Simulation summary

oxygen vacancy near the a-La2O3/a-SiO2 interface (site with 2 La and 1 Si neighbors in amorphous SiO2, 0.1 Å away from interface 2) was studied in HISS (remark: one site in one model; a metastable level in HSE06; not converged with the cell's size; the same calculation in HSE06 missed its lab check), where its transition level above valence band of amorphous La2O3 (+1/0) equals 3.18 eV.